With transition-state theory on optB88-vdW//r2SCAN+rVV10, we obtain for methoxo(methyl)bis(methylcyclopentadienyl)hafnium adsorbed on a full inhibitor layer of acetylacetone (enol) (bound by Hacac → C5H7O2* + ½ H2; 2.7 per nm²), less one molecule per cell, on W(110) (clean surface) (cell footprint 1.48 nm², gas pressure set to 10 Pa) (remark: not checked against measurements; with estimated vibrations) a log10(θ) at adsorption-desorption equilibrium for the intact molecule, 250 °C, reactions ignored of -2.9.
Calculations on dichlorobis(cyclopentadienyl)hafnium adsorbed on amorphous Al2O3 with 7.2 OH per nm² (1.11 nm² cell, gas at 10 Pa) with transition-state theory on optB88-vdW//r2SCAN+rVV10 (remark: not checked against measurements; one patch of a glass that a learned potential made; the slab has a lower form) yield a log10(θ) at adsorption-desorption equilibrium for the intact molecule, 250 °C, reactions ignored of -1.2.
Calculations on MoCl5 adsorbed on a full inhibitor layer of (dimethylamino)trimethylsilane (bound by SiMe3(NMe2) + H* → SiC3H9* + C2H7N; 2.0 per nm²), less one molecule per cell, on β-Si3N4(0001) surface terminated with 6.0 OH nm⁻² and 6.0 NH nm⁻² (cell footprint 1.50 nm², gas pressure set to 10 Pa) with transition-state theory on r2SCAN+rVV10 (remark: not checked against measurements; the slab has a lower form; with estimated vibrations) yield a log10(θ) at adsorption-desorption equilibrium for the intact molecule, 400 °C, reactions ignored of -3.3.
Calculations on tricarbonyl(trimethylenemethane)ruthenium adsorbed on a full inhibitor layer of 1,3-dimethylimidazol-2-ylidene (bound by IMe → C5H7N2* + ½ H2; 3.8 per nm²), less one molecule per cell, on Ru(0001) (clean surface) (cell footprint 1.57 nm², gas pressure set to 10 Pa) with transition-state theory on optB88-vdW//r2SCAN+rVV10 (remark: not checked against measurements; the adsorbed precursor has a lower state, perhaps behind a barrier; with estimated vibrations) yield a log10(θ) at adsorption-desorption equilibrium for the intact molecule, 250 °C, reactions ignored of -5.1.
With transition-state theory on HSE06-D3(BJ)//r2SCAN+rVV10, we obtain for tetrakis(dimethylamido)hafnium adsorbed on a full inhibitor layer of bis(dimethylamino)dimethylsilane (bound by SiMe2(NMe2)2 + H* → SiC4H12N* + C2H7N; 1.7 per nm²) on amorphous HfO2 with 6.7 OH per nm² (1.19 nm² cell, gas at 10 Pa) (remark: not checked against measurements; one patch of a glass that a learned potential made; with estimated vibrations) a log10(θ) at adsorption-desorption equilibrium for the intact molecule, 250 °C, reactions ignored of -6.2.
Calculations on MoO2Cl2 adsorbed on a full inhibitor layer of (dimethylamino)trimethylsilane (bound by SiMe3(NMe2) + H* → SiC3H9* + C2H7N; 0.7 per nm²) on amorphous SiO2 with a methylated surface, used as a model of SiOCH, having 2.8 Si-CH3 and 1.4 OH per square nanometer (cell footprint 1.45 nm², gas pressure set to 10 Pa) with transition-state theory on rev-vdW-DF2//r2SCAN+rVV10 (remark: not checked against measurements; one patch of a glass that a learned potential made; the slab may have a lower form; with estimated vibrations) yield a log10(θ) at adsorption-desorption equilibrium for the intact molecule, 400 °C, reactions ignored of -10.2.
Calculations on tetrakis(dimethylamido)hafnium adsorbed on a full inhibitor layer of 3-hexyne (bound by hexyne → C6H9* + ½ H2; 2.7 per nm²), less one molecule per cell, on bare Cu(111) (1.48 nm² cell, gas at 10 Pa) with transition-state theory on r2SCAN+rVV10 (remark: not checked against measurements; with estimated vibrations) yield a log10(θ) at adsorption-desorption equilibrium for the intact molecule, 250 °C, reactions ignored of -7.2.
Calculations on (dimethylamino)trimethylsilane adsorbed on TiN(111) ending in a complete oxygen layer at the would-be nitrogen sites, with every third O atom bonded to H (cell footprint 0.93 nm², gas pressure set to 10 Pa) with transition-state theory on r2SCAN+rVV10 (remark: not checked against measurements) yield a log10(θ) at adsorption-desorption equilibrium for the intact molecule, 250 °C, reactions ignored of -3.0.